HSE06 (relaxed in HSE06) + transition-state theory with r²SCAN prefactors run on interstitial H in amorphous InGaZnO4 of low density (5.53 g/cm³), 168-atom sample no. 8 (remark: a learned potential made the glass; the activation energy is too high, to judge by measurements) finished: log₁₀ D_eff (cm² s⁻¹) at 100 °C, accounting for trapping in charge state -1, with the Fermi level at the conduction-band minimum = -18.8, log₁₀ D_eff (cm² s⁻¹) at 200 °C, accounting for trapping in charge state -1, with the Fermi level at the conduction-band minimum = -15.0, log₁₀ D_eff (cm² s⁻¹) at 300 °C, accounting for trapping in charge state -1, with the Fermi level at the conduction-band minimum = -12.6, log₁₀ D_eff (cm² s⁻¹) at 400 °C, accounting for trapping in charge state -1, with the Fermi level at the conduction-band minimum = -10.9